First-principles data

Compound	System	Functional	Remark	Thermodynamic transition level ε(+6/+5) relative to the valence band maximum of amorphous InGaZnO₄ [eV]
an O vacancy with added S near the interface of amorphous SiO2 on amorphous InGaZnO4	0.8 Å into the amorphous InGaZnO4 from interface 1	r2SCAN	one site in one model; one charge is only metastable; the passivant doesn't stay bonded at the defect; includes a wider rearrangement of the stack; an unsure charge correction; its depth differs with its charge; the same calculation in HSE06 missed its lab check	3.04